Simulation summary

r2SCAN+rVV10 gives Au$_3$Cs$_4$PH$_2$ in Amm2 a mass density of 6.25 g/cm^3, an energy relative to the most stable decomposition products of 69 meV per atom and a cohesive energy per atom of 2.63 eV atom⁻¹.

r2SCAN+U predicts that the barium lanthanum molybdenum oxide Ba$_2$LaMoO$_6$ in C2/m has a mass density of 6.29 g/cm^3 and an energy relative to the most stable decomposition products of 15 meV per atom.

r2SCAN+U gives NiMnTc2O6 in R3 a mass density of 6.17 g/cm^3 and an energy relative to the most stable decomposition products of 19 meV per atom.

DFT (r2SCAN) predicts that the lanthanum rhenium nitride LaReN$_3$ in R$\bar{3}$c has a mass density of 9.96 g/cm^3, an energy relative to the most stable decomposition products of -92 meV per atom, a cohesive energy per atom of 6.11 eV atom⁻¹ and a D(E$_F$) of 0.21 per eV per atom.